r²SCAN predicts that cubic GaCoTaLi in No. 216 has an energy separation ΔE to the next valence band of 1.19 eV.

r2SCAN+rVV10 predicts that C9H10Br2O in P-1 has an energy separation ΔE to the next valence band of 0.03 eV.

r2SCAN+rVV10 gives triclinic C4H10N3O5P in No. 2 an energy separation ΔE to the next valence band of 0.00 eV.

r2SCAN+rVV10 gives K2Li2CeSe4 in C2/m an energy separation ΔE to the next valence band of 0.03 eV.

r2SCAN+rVV10 gives Na4SrGe2Se6 in C2 an energy separation ΔE to the next valence band of 0.09 eV.

r2SCAN+rVV10 gives monoclinic Ta2Ba3Se8 in No. 3 an energy separation ΔE to the next valence band of 0.08 eV.

r2SCAN+rVV10 predicts that monoclinic C17H15BrO2 in No. 4 has an energy separation ΔE to the next valence band of 0.00 eV.

r2SCAN+rVV10 gives hexagonal CuK3Rb2As2 in No. 194 an energy separation ΔE to the next valence band of 0.00 eV.

r2SCAN+rVV10 predicts that Rb2CeAg2Te4 in C2/m has an energy separation ΔE to the next valence band of 0.29 eV.

r²SCAN predicts that monoclinic TaLi5O5 in No. 12 has an energy separation ΔE to the next valence band of 0.05 eV.

r²SCAN predicts that forsterite (Mg2SiO4) has an energy separation ΔE to the next valence band of 0.19 eV.

r²SCAN predicts that rhombohedral K3CO3F in No. 167 has an energy separation ΔE to the next valence band of 0.00 eV.